DFT results

Compound  Space group  System  observed  Theory  Result
CeRu2B2C  I4/mmm  nonmagnetic calculation  -  r2SCAN meta-GGA  crystallographic density D_x 8.29 g/cm3; E_coh per atom 6.49 eV per atom; D(E_F) 0.763 per eV per atom
K2Mg3Sn3O10  C2/m  no spin  -  r2SCAN meta-GGA  crystallographic density D_x 4.22 g/cm3; E_coh per atom 4.64 eV per atom
Ta2W6HgBi  P4/nmm  -  -  r²SCAN+rVV10  crystallographic density D_x 16.64 g/cm3; E_coh per atom 7.04 eV per atom; D(E_F) 0.322 per eV per atom
Yb4Sn2O  I4/mmm  -  -  r2SCAN meta-GGA  crystallographic density D_x 9.01 g/cm3; E_compound − E_competing phases 11 meV/atom; E_coh per atom 3.97 eV per atom; D(E_F) 2.51 per eV per atom
Sc3Pb  Pm-3m  -  -  r2SCAN meta-GGA  crystallographic density D_x 6.01 g/cm3; E_compound − E_competing phases 10 meV/atom; E_coh per atom 4.11 eV per atom; D(E_F) 0.61 per eV per atom
RuPSe  P21/c  -  density 7.14 g/cm³ (arsenopyrite type, 298 K, X-ray density)  r²SCAN+rVV10  crystallographic density D_x 7.17 g/cm3; E_compound − E_competing phases 154 meV/atom; E_coh per atom 4.87 eV per atom
CrNi4Cu2Si  I4/mmm  -  -  DFT (PBE)  crystallographic density D_x 8.03 g/cm3; E_compound − E_competing phases 131 meV/atom; E_coh per atom 4.45 eV per atom; D(E_F) 0.79 per eV per atom
YCu2  Imma  -  -  r2SCAN meta-GGA  crystallographic density D_x 6.78 g/cm3; E_compound − E_competing phases -27 meV/atom; E_coh per atom 4.21 eV per atom; D(E_F) 0.61 per eV per atom
Ni3BeSi4  R-3m  -  -  r2SCAN meta-GGA  crystallographic density D_x 5.22 g/cm3; E_compound − E_competing phases -6 meV/atom; E_coh per atom 4.99 eV per atom; D(E_F) 0.17 per eV per atom
PrAcN2  Cmmm  -  -  r2SCAN meta-GGA  crystallographic density D_x 6.82 g/cm3
MnGa2Cl8  C2/m  -  -  r²SCAN+U+rVV10  crystallographic density D_x 2.78 g/cm3
ZrMnBe4  F-43m  -  -  r2SCAN meta-GGA  crystallographic density D_x 4.60 g/cm3; E_compound − E_competing phases 70 meV/atom; E_coh per atom 4.19 eV per atom; D(E_F) 0.24 per eV per atom
PdCuBe2  Fm-3m  -  -  r2SCAN meta-GGA  crystallographic density D_x 7.47 g/cm3; E_compound − E_competing phases 21 meV/atom; E_coh per atom 4.22 eV per atom; D(E_F) 0.29 per eV per atom
LaAlS3  Pnma  -  -  DFT (PBE)  crystallographic density D_x 4.32 g/cm3; E_compound − E_competing phases 38 meV/atom; E_coh per atom 5.00 eV per atom
Y3InC  Pm-3m  -  -  r2SCAN meta-GGA  crystallographic density D_x 5.49 g/cm3; E_compound − E_competing phases -110 meV/atom; E_coh per atom 5.17 eV per atom; D(E_F) 0.07 per eV per atom
NaCoGeO4  Cmc21  -  -  r2SCAN meta-GGA  crystallographic density D_x 5.57 g/cm3; E_coh per atom 4.58 eV per atom
CsRb6GdO5  R3  -  -  DFT (PBE)  crystallographic density D_x 3.96 g/cm3; E_compound − E_competing phases 26 meV/atom; E_coh per atom 3.31 eV per atom
Ra2NbWO6  Fm-3m  -  -  r²SCAN+U  crystallographic density D_x 9.54 g/cm3; E_compound − E_competing phases 52 meV/atom
SrBiO3  Pnma  -  -  r2SCAN meta-GGA  crystallographic density D_x 7.39 g/cm3; E_compound − E_competing phases 23 meV/atom; E_coh per atom 4.49 eV per atom; D(E_F) 0.19 per eV per atom
C14 TaFe2  -  -  -  r2SCAN meta-GGA  crystallographic density D_x 12.00 g/cm3; E_compound − E_competing phases -11 meV/atom; E_coh per atom 5.85 eV per atom; D(E_F) 0.84 per eV per atom
K2MnAuF8  C2/m  -  -  r²SCAN+U+rVV10  crystallographic density D_x 4.11 g/cm3; E_compound − E_competing phases 85 meV/atom
Li2CoSiO4  I-42m  -  -  r²SCAN+U  crystallographic density D_x 3.39 g/cm3; E_compound − E_competing phases 22 meV/atom
Mn4P2Se  I-4m2  -  -  r²SCAN+rVV10  crystallographic density D_x 4.30 g/cm3; E_compound − E_competing phases 77 meV/atom; E_coh per atom 3.99 eV per atom
Rb2SnF6  Fm-3m  -  -  r²SCAN+U  crystallographic density D_x 4.03 g/cm3; E_compound − E_competing phases 34 meV/atom